DFT results

Ca5Cu2Au (I4/mcm) by r2SCAN -> electric field gradient Vzz at Cu -2.25 ×10²¹ V/m², asymmetry parameter of the electric field gradient at Cu 0.38, magnitude of CQ(Cu) 12.0 MHz, highest ν_NQR(Cu) 6.12 MHz